First-principles data

- surface reaction CH3CH(CH3)OH_ads → CH3CH(CH2)OH_ads + H_ads on Mo(110) with 1.8 × 10¹⁴ cm⁻² of preadsorbed CH2CHCHCH2, cell cross-section 1.12 nm^2: harmonic transition-state theory on r2SCAN+rVV10//rev-vdW-DF2 (remark: the same calculation in rev-vdW-DF2 missed its lab check on clean surfaces' barriers; the layer has a lower arrangement that the search missed; any barrier to entering the layer is left out; may be too fast, as any rise to the separated fragments isn't counted) log10 of the unblocked reaction probability per gas-surface encounter at 300 °C (no blocking by the layer) -1.0